* Ru(Me-amd)2(CO)2 adsorbed on Ru(0001) precovered with 23.9 B per nm², 1.59 nm² cell, Me-amd: N,N'-dimethylacetamidinate: r2SCAN+rVV10//rev-vdW-DF2 (remark: the same calculation in rev-vdW-DF2 missed its lab check on clean surfaces; the surface itself rearranges; the search may have missed a lower arrangement of the layer) binding energy to the surface (negative if bound) -3.12 eV
* MoH2Cp2 adsorbed on Mo(321) precovered with 1.8 (Cp) per nm², 1.67 nm² cell: rev-vdW-DF2 (remark: this method missed its lab check on clean surfaces; an adsorbate's ring lies on the surface, and has nearly left its metal; an adsorbed state may be short-lived; it may split as it lands) binding energy to the surface (negative if bound) -3.35 eV, change in adsorption energy relative to the clean surface (positive = weaker binding) 1.20 eV